DFT results

DD-PBE0 on HSE06 geometries gives Ga on Al's site next to a vacancy of N in wurtzite AlN [P63mc] (charge -2, spin 1/2, about Cs symmetry, nucleus: Al with 4 N at 1.88 to 1.91 Å, 3.32 Å from the atom with the most spin, mean of 2 alike) a quadrupole coupling eQVzz/h of ²⁷Al of -3.08 MHz and a net spin on the atom (in its Voronoi cell) of 0.006 electrons.